{"formula": "2H-aluminium phosphide(11-20)", "case": "7.8 Å thick film", "xc": "DFT-r2SCAN", "remark": "doubtful: it includes the strain energy of another functional's geometry", "surface energy σ [J/m^2]": 0.93}
{"formula": "MnP-type ZrTe", "sg": "Pnma", "case": "(100) surface, 14.8 Å film", "xc": "DFT-PBE", "surface energy σ [J/m^2]": 1.28}
{"formula": "alpha-cristobalite SiO2", "sg": "P41212", "case": "(001) surface, 8.6 Å film", "xc": "DFT (LDA)", "surface energy σ [J/m^2]": 2.29, "observed": "SiO2 (phase not stated): mean surface energy = 0.2577 J/m² (powder, filler surface in air, sum of dispersion and polar components, gravimetric wetting measurement)"}
{"formula": "WMoN2", "sg": "Imm2", "case": "(100) surface, 4.3 Å film", "xc": "MACE-MPA-0 (machine-learned potential)", "surface energy σ [J/m^2]": 2.09}